First-principles data

At the r2SCAN+rVV10 level, an unsupported ultrathin film of rutile-phase TiO2 (P42/mnm) consisting of 6 cation planes parallel to (100) (2×2 cell, with 2 × (O added as a peroxide) on each face per 54 Å² cell) (remark: not checked against measurements) shows a σ_surf along the 5.90 Å cell vector (tension-positive convention) of 2.72 N/m, an in-plane surface stress normal to the 5.90 Å lattice vector (positive = tensile) of -0.25 N/m and a magnitude of the surface shear stress along the 5.90 Å cell edge of 0.00 N/m.